Calculated properties

aqueous oxidation of the Si-Si bond of SiH2(OH)-SiH2CH3 (a cluster model of carbon-doped silicon) by HO2⁻, 3 additional explicit water molecules, 1 M etchant, stepwise oxidation | ωB97M-V/C-PCM//B3LYP-D4 (remark: this method missed its lab check; the change with temperature is unreliable) | common logarithm of the transition-state theory (TST) rate per bond per second in 1 molar etchant at 80 °C: 7.8
gaseous V(NH2)4⁺, singlet, cation of: tetraamidovanadium | ωB97X-D3(BJ) | central atom–ligand distance d(V–N): 1.783 angstrom | minimum bond angle θ(N–V–N): 109 ° | widest angle at vanadium between two V–N bonds: 110 °
HCl_ads on molybdenum (321) | detailed balance with unit sticking on r2SCAN+rVV10//rev-vdW-DF2 (remark: the same calculation in rev-vdW-DF2 missed its lab check on binding energies; some starts fell apart, so it may be short-lived) | log10 of the desorption rate constant in s⁻¹ at 200 °C: 9.4 | log10 of the desorption rate constant in s⁻¹ at 300 °C: 10.2 | log10 of the desorption rate constant in s⁻¹ at 400 °C: 10.8
m-Hf0.5Zr0.5O2 (-111) slab in vacuum (P21/c, 5 cation layers), Hf and Zr planes interleaved one by one, -1.5% applied biaxial strain, both faces bare | r2SCAN+rVV10 (remark: not checked against measurements) | avg. O bond length (O CN = 2, higher-E_vac side): 1.97 angstrom | mean net atomic charge from Bader analysis for oxygen bonded to 2 cations at the surface with the higher vacuum energy level: -1.21 e | avg. O bond length (O CN = 3, higher-E_vac side): 2.13 angstrom | mean net atomic charge from Bader analysis for oxygen bonded to 3 cations at the surface with the higher vacuum energy level: -1.33 e | avg. O bond length (O CN = 4, higher-E_vac side): 2.18 angstrom | mean net atomic charge from Bader analysis for oxygen bonded to 4 cations at the surface with the higher vacuum energy level: -1.36 e
amorphous HfO2 surface with an OH density of 6.7 nm⁻², reaction O-H* + AsH3 → O-AsH2* + H2, 10 Pa gas pressure, 1.19 nm² cell | transition-state theory on ωB97M-V//r2SCAN+rVV10 (remark: r2SCAN+rVV10 missed its lab check on sticking probabilities; a lower path may exist; one patch of a glass that a learned potential made; with estimated vibrations) | Arrhenius activation energy for reaction from the adsorbed state (250 °C): 2.53 eV | log k (base 10, k in s⁻¹) for the surface reaction from the adsorbed state at 250 °C: -12.6 | log10(k_−1/s⁻¹) for the reverse step at 250 °C: -1.7 | log10 of the reaction probability at 250 °C: -22.8
sinoite (Si2N2O), Zn_Si, charge -1, spin 1/2, about C1 symmetry, nucleus: N with 2 Si at 1.65 to 1.67 Å and 1 Zn at 1.93 Å, 3.02 Å from the atom with the most spin | HSE06 hybrid DFT | N_p↑ − N_p↓ in the atom's PAW sphere: 0.039 electrons
the reaction CH3C* → CH3* + C* on Si-terminated tetragonal MoSi2(112) | optB88-vdW//rev-vdW-DF2 (remark: the same calculation in rev-vdW-DF2 missed its lab check) | barrier height from the adsorbed reactant to the transition state: 2.39 eV
the reaction Al(CH3CH(CH2)CH3)2(CH3)* → Al(CH3CH(CH2)CH3)2* + CH3* on Al-terminated Al3Ta(110) | optB88-vdW//rev-vdW-DF2 (remark: this method puts whole depositions too far uphill; a bond is so stretched that an adsorbate may be little more than its pieces) | ΔE_rxn (species adsorbed separately): 0.16 eV
gas-phase reaction MoI2 → MoI + I | a collision-limit estimate on r2SCAN-D4//PBE0-D3(BJ) (remark: not checked against measurements) | upper bound on log10(k∞/s⁻¹) at 200 °C: -12.3 | upper bound on log10(k∞/s⁻¹) at 300 °C: -7.4 | upper bound on log10(k∞/s⁻¹) at 400 °C: -4.0
gas-phase reaction cyclo[C(CH2CH3)CH2CH2CH2CH] → cyclo[C(CH2)CH2CH2CH2CH] + CH3 | ωB97M(2)//PBE0-D3(BJ) | enthalpy of reaction at 298 K: 321.0 kJ/mol
P substituting for Al at the (211) twin boundary in θ-CuAl2, 1.36 solutes per nm² of boundary | r2SCAN + Landauer transport (remark: this method missed its lab check on pure metals' clean boundaries; may include another fault beside the boundary; may not be converged) | RA_doped − RA_clean: 0.133 fΩ m² | specific resistance (resistance × area): 1.05 fΩ m² | mean probability of electron backscattering at the interface: 49.9 % | areal Landauer conductance: 0.4770 ×10¹⁵ S/m²
scission of surface-bound CNC(CH2)NC into surface-bound CH2CNC and CN on Co(0001) | harmonic transition-state theory on optB88-vdW//rev-vdW-DF2 (remark: the same calculation in rev-vdW-DF2 missed its lab check on barriers) | lg(k_fwd/s⁻¹) at 200 °C: -0.6 | lg(k_fwd/s⁻¹) at 300 °C: 1.6 | lg(k_fwd/s⁻¹) at 400 °C: 3.2 | log10 of the reverse rate constant in s⁻¹ at 300 °C, per site at unit coverages: 4.5